Computed values

We ran SCAN+rVV10 on LiRuO3 (space group No. 12) and found that its density of states within about 0.4 eV of the Fermi level is 0.430 states/eV per atom.
When the (10-10) surface of ZrCoC (space group No. 189) (15.4 Å film) is calculated with HSE12s, the density of states within about 0.2 eV of the Fermi level is 0.175 states/eV per atom, the spin polarisation near the Fermi level is 44.85 % and the largest spin moment on one atom is 2.213 μB.
We ran SOGGA on La5Ge2Sb (space group No. 69) and found that its density of states within about 0.4 eV of the Fermi level is 1.185 states/eV per atom.
When a bismuth atom occupying an antimony lattice site (site 5 of 7) in In4Al3Sb7 (space group No. 8) (1 in 21) is calculated with DFT-PBEsol, the substitution energy is 0.36 eV.
We ran DFT-PBEsol on a neutral Ni vacancy in Sc4Pd2NiZn (space group R-3m) (32-atom cell, from the pure elements) and found that its formation energy is 1.33 eV.
When the (110) surface of Sc4HfCu5 (space group No. 123) (9.0 Å film) is calculated with DFT-PBEsol, the density of states within about 0.2 eV of the Fermi level is 1.016 states/eV per atom.
We ran vdW-DF2 on an indium atom occupying a platinum lattice site in Pt2Al3 (space group No. 164) (5.56% In) and found that its density of states within about 0.4 eV of the Fermi level is 0.167 states/eV per atom.
When a thin (100)-oriented layer of HfCuSi2 (about 7 Å thick, with Ni for the outermost Cu) is calculated with DFT-r2SCAN, the density of states within about 0.2 eV of the Fermi level is 0.452 states/eV per atom.
When a neutral Mo vacancy in Ta3Mo2 (space group R-3m) (35-atom cell, Ta-rich) is calculated with DFT-PBEsol, the formation energy is 3.16 eV.
We ran DFT-r2SCAN on a neutral aluminum monovacancy (site 2 of 3) in Al2S3 (space group No. 148) (70-atom cell, Al-rich) and found that its formation energy is 6.76 eV.
When Cu3Si2 (space group No. 166) is calculated with DFT-PBEsol, the formation energy is 0.01 eV per atom.
When the (010) surface of Mg2ZnSi (space group No. 38) (11.7 Å film) is calculated with DFT-PBEsol, the work function is 3.96 eV.